Computed values

| compound | symmetry | system | functional | remark | result |
|---|---|---|---|---|---|
| CH3CH2CH2C_ads on nickel (111) | - | - | optB88-vdW//rev-vdW-DF2 | the same calculation in rev-vdW-DF2 missed its lab check | formation energy (against CH4(g) and H2(g)) 2.33 eV |
| polar orthorhombic (Pca21) HfO2 with Sn on 3.12% of the cation sites | - | stress-free, one SQS (Hf31SnO64), homogeneous switching, polar layers become spacers and spacers become polar | r2SCAN meta-GGA | not checked against measurements | switching barrier 54.7 meV per formula unit; energy of the reversed state relative to the start, with the dopants left in place -0.1 meV per formula unit; spontaneous polarization (half the charge switched along c) 51.2 μC/cm² |
| bare amorphous InGaZnO4 | - | etch step (*F)2(*O)2(*OH)Zn → the surface without it + ZnF2(g) (ZnF2 leaving; once the site has reacted with 2 HF), 1.16 nm² cell | r²SCAN+rVV10 | not checked against measurements; one patch of a glass that a learned potential made; other bonds change too; the products lie above the transition state; the saddle covers only part of the step | activation barrier 1.12 eV; overall barrier (largest rise from any state to a later one, desorption included) 3.05 eV |
| 4H-CSi | P63mc | substitutional chromium impurity at the silicon site (CrSi), 4H polytype, charge +1, spin 1/2, on the hexagonal site of Si, about C1 symmetry, nucleus: Si with 4 C at 1.87 to 1.91 Å, 3.1 Å from the atom with the most spin, the lower in isotropic coupling's size of 2 such | DD-PBE0 on HSE06 geometries | the isotropic part lacks core polarization | isotropic ²⁹Si hyperfine coupling a -11.1 MHz; axial ²⁹Si hyperfine coupling b (A∥ = a + 2b) -1.04 MHz |
| AgCa | Cmcm | geometry optimized at the r²SCAN level, axis convention a < c < b | r²SCAN + spin-orbit coupling | - | ballistic conductance per area (across the (111) plane) 0.573 ×10¹⁵ S/m² |
| N2 adsorbed on amorphous SiO2 with 4.1 OH per nm² | - | coverage 0.69 per nm², intact | r²SCAN+rVV10 | one small patch, and a learned potential made the glass; the surface is metastable, as it has a lower form | shortest hydrogen bond (O-H···N, from the surface's H to the acceptor) 2.13 Å; largest change in N-N bond length on adsorption 0.000 Å |
| Rh | Fm-3m | hop of a single Si impurity into an adjacent Rh vacancy, 2.69 Å hop along (0, 0.5, 0.5) in fractional coordinates | r2SCAN meta-GGA | not checked against measurements | energy barrier 0.49 eV |
| Si2Ti | Fddd | He_i diffusion, with a the shortest axis and c the longest, in the fastest direction, along [001], under 1 bar of He, as if the solution stayed dilute and no compound formed | PBEsol + harmonic transition-state theory on rescaled r²SCAN geometries and vibrations | not checked against measurements | log10 of the permeability in atoms/(m s) (100 °C) -38.9; log10 of the permeability in atoms/(m s) (400 °C) -14.3; log10 of the permeability in atoms/(m s) (800 °C) -2.9 |
| metathesis reaction IrCl(CO)3 + Al(CH3)3 → Ir(CH3)(CO)3 + Al(CH3)2Cl in the gas phase | - | - | r²SCAN-D4//ωB97X-D3(BJ) | not checked against measurements | reaction enthalpy at 298 K -56.9 kJ/mol |
| a-In–Ga–Zn–O with cation ratio In:Ga:Zn = 3:1:1 | - | In atom (bonded to 5 O; 2.71 Å from the defect) at interstitial H (charge -1; as a hydroxyl; nearest metals In at 2.7 Å, In at 2.7 Å, In at 2.9 Å, In at 3.0 Å and Ga at 3.0 Å) | r2SCAN meta-GGA | not checked against measurements; a learned potential made the glass; metals trap two of the electrons, and in HSE06 such forms are almost never as stable as charge +1; without the cell's charged background, about 0.2 eV higher per unit of positive charge; with the core hole its sign may differ | initial-state In 1s binding-energy shift (relative to its element's mean in the defect-free film) 0.17 eV; initial-state In 1s binding-energy shift (relative to the same atom without the defect) 0.33 eV |
| the reaction TiBr4* + AlH2* → AlH2Br* + TiBr3* on Al-terminated Al3Ti(110) | - | - | rev-vdW-DF2 | - | Ti-Br distance in the transition state (breaking bond) 3.54 Å; Br-Al distance in the transition state (forming bond) 2.48 Å; magnitude of the transition state's imaginary frequency (rigid slab) 35 cm-1; net Bader charge on the adsorbate in the transition state -1.91 e; zero-point correction to the forward barrier -0.01 eV |
| AlH3Br* -> AlH2Br* + H* on γ-TiAl(110) with Al termination | - | - | harmonic transition-state theory on optB88-vdW//rev-vdW-DF2 | the same calculation in rev-vdW-DF2 missed its lab check on barriers; a bond is so stretched that an adsorbate may be little more than its pieces | log10 of the forward rate constant in s⁻¹ (200 °C) 11.6; log10 of the forward rate constant in s⁻¹ (300 °C) 11.9; log10 of the forward rate constant in s⁻¹ (400 °C) 12.1; log10 of the backward rate constant in s⁻¹ (300 °C, per site at unit coverages) 9.8 |
| alpha-Al2O3 | R-3c | N_i diffusion, path: the lowest for long-range travel, charge +3 | GGA-PBEsol | depends on the cell's size; not checked against measurements | lowest principal value of the saddle's elastic dipole less the ground state's orientation average (positive if it expands the crystal) -5.2 eV; middle principal value of the saddle's elastic dipole less the ground state's orientation average (positive if it expands the crystal) 9.5 eV; highest principal value of the saddle's elastic dipole less the ground state's orientation average (positive if it expands the crystal) 20.1 eV |
| the reaction HI* → H* + I* on Al/Ni-terminated NiAl(110) precovered with 4.3 I per nm² | - | 0.94 nm² cell | rev-vdW-DF2 | this method missed its lab check on clean surfaces' barriers; any barrier to entering the layer is left out; the top lies below the separated reactants or products | energy of the transition state relative to the gas-phase reactant -0.29 eV |
| a-In–Ga–Zn–O with cation ratio In:Ga:Zn = 1:1:2 | - | In atom (neighbours O at 2.07, 2.08, 2.11 and 2.12 Å; nearest metal Zn at 2.91 Å; 4.34 Å from the defect) at an O vacancy holding one H (charge 0; as H on metal; the missing O was bonded to 1 In, 1 Ga and 2 Zn; nearest metals In at 2.0 Å, In at 2.0 Å, Zn at 2.1 Å, Ga at 2.6 Å and Zn at 3.3 Å) | HSE06 on r²SCAN geometries | not checked against measurements; a learned potential made the glass; it may ionize in a larger cell; this method's Ga and In couplings were 30 to 70% too small in two measured radicals; the isotropic part lacks core polarization; this form is never the stable one in HSE06 | isotropic ¹¹⁵In hyperfine coupling 147 MHz; principal ¹¹⁵In hyperfine value (smallest in size) 145 MHz; principal ¹¹⁵In hyperfine value (middle in size) 146 MHz; principal ¹¹⁵In hyperfine value (largest in size) 150 MHz |
| AlH2(Me-amd) adsorbed on Al/Ir-terminated IrAl(110) | - | Me-amd: N,N'-dimethylacetamidinate | RPBE//rev-vdW-DF2 | the same calculation in rev-vdW-DF2 missed its lab check; a bond is so stretched that an adsorbate may be little more than its pieces | adsorption energy (negative if bound) -3.07 eV; formation energy (against Al(s), CH4(g), NH3(g) and H2(g)) 1.91 eV |
| a 3-layer stack of MoS2 in AbA BcB CbC stacking | - | sites lettered from the bottom, anions in capitals | HSE06-D3(BJ) on r²SCAN+rVV10 geometries | not checked against measurements | electrostatic potential step (vacuum above minus below) -50.9 mV; out-of-plane 2D polarization (positive upward) -0.451 pC/m |
| Mo(C2H4)I3 adsorbed on Mo(110) | - | - | r²SCAN+rVV10//rev-vdW-DF2 | the same calculation in rev-vdW-DF2 missed its lab check; some starts fell apart, so it may be short-lived | formation energy (against Mo(s), CH4(g), HI(g) and H2(g)) -5.98 eV |
| a-In-Zn-O (In:Zn = 2:1) containing an H_i defect | - | 168-atom cell, configuration 8, Fermi energy at the conduction band edge, ½H2 reference | HSE06 hybrid DFT | a learned potential made the glass; not checked against measurements; corrected for the glass's own relaxation | formation energy at the most stable site (charge +1) -1.58 eV |
| m-Hf0.5Zr0.5O2 (011) slab in vacuum (P21/c, 8 cation layers) | - | Hf planes alternating with Zr planes, H2O coverage: 4 per 38 Å² cell on each face | r²SCAN+rVV10 | not checked against measurements; some molecules are loosely bound and turn easily; sensitive to the arrangement of H | spacing between cation layers 7 and 8 (counted from the face with the higher vacuum level) 1.578 Å |
| O vacancy near the interface of SiO2 on the polar faces of 4H-SiC | - | 3.1 Å into the amorphous SiO2 from interface 1, the Si face, (0001), of 4H-SiC against SiO2, total charge 0, reaction: Si-Si + H2 → Si-H + H-Si | HSE06 hybrid DFT | one path at one site in one model; not checked against measurements | energy of the initial state relative to the neutral site alone and H2 in the gas 0.68 eV; energy of the transition state relative to the neutral site alone and H2 in the gas 2.42 eV; energy of the final state relative to the neutral site alone and H2 in the gas -0.13 eV |
| layered hexagonal AlN doped with 8.33 cat% B, held flat | - | zero pressure, one Al44B4N48 SQS | r²SCAN+rVV10 | - | volume per cation site 19.03 Å³; c/a ratio 1.338 |
| zinc-blende InP | F-43m | Ti on In's site, with the pure elements as reservoirs | rev-vdW-DF2 with HSE06 band edges | not checked against measurements | formation energy with Fermi level in mid gap -0.36 eV; most stable charge with Fermi level in mid gap 1 e |
| third transition state in the aqueous cleavage of the Si-C bond of SiF3-CH3 (a cluster model of a low-k organosilicate) by HF2⁻ | - | 4 further explicit waters, etchant at 1 mol/L, associative path; at this point: Si-C breaks and 3 H transfers | ωB97M-V/SMD//B3LYP-D4 | - | Si-C Wiberg bond order (bond to the leaving group) 0.39; intrinsic atomic orbital charge on the central Si 1.97 e; intrinsic atomic orbital charge on the leaving C -0.94 e |